Simulation summary

diamond-cubic Ge (Fd-3m), Te on Ge's site, at the measured lattice, charge +2, atom: Ge with 3 Ge at 2.45 Å and 1 Te at 2.71 Å, 2.7 Å from the defect by r2SCAN ΔSCF (remark: such values missed their lab check; one k-point can split like atoms by about 0.3 eV; less sure, as charge may have moved towards the hole) -> ΔBE(Ge 2p) vs. defect-free bulk 0.92 eV, final-state relaxation contribution to the Ge 2p BE shift from the perfect-lattice value -0.01 eV